First-principles data

Within derived from HSE06, and from the study of doping limits (r2SCAN, against HSE06's band edges), cesium praseodymium oxide (CsPrO<sub>2</sub>) [P6<sub>3</sub>/mmc] is found to have a Fermi energy range ΔE<sub>F</sub> between the two doping limits of 3.06 eV. Cu<sub>2</sub>CdGeTeS<sub>3</sub> [Cm] was studied in derived from HSE06, and from the study of doping limits (r2SCAN, against HSE06's band edges), where its Fermi energy range ΔE<sub>F</sub> between the two doping limits equals 0.61 eV. α-GaN was studied in derived from HSE06, and from the study of doping limits (r2SCAN, against HSE06's band edges), where its Fermi energy range ΔE<sub>F</sub> between the two doping limits equals 4.28 eV. ZnAlSbTe [P3m1] was studied in derived from HSE06, and from the study of doping limits (r2SCAN+rVV10, against HSE06's band edges), where its Fermi energy range ΔE<sub>F</sub> between the two doping limits equals 0.38 eV.